{"compound": "free-standing (100) slab of polar orthorhombic (Pca21) ZrO₂ with 6 cation layers", "system": "1 Be_Zr (top cation layer) + 1 V_O per 1×2 cell, cell area 51 Å², clean slab, polar axis ∥ [001]", "method": "r2SCAN+rVV10", "remark": "not checked against measurements", "mean effective coordination number of Be": 3.3, "mean bond length of Be [Å]": 1.638, "mean Bader charge of Be [e]": 1.74, "shortest distance from Be to O vacancy [Å]": 3.21, "mean change in the bond vectors far from the dopants [Å]": 0.01}